Calculated properties

r2SCAN run on In2Ga2Al3N7 (R3m), B dopant on a Ga site (site 1 of 2), 1 of 6 replaced finished: lattice parameter along the a axis = 3.204 Å, c-axis lattice parameter = 55.65 Å, average bond length at the dopant site (4 nearest neighbors) = 1.672 Å, atomic volume change ΔΩ/Ω_0 = -2.661 %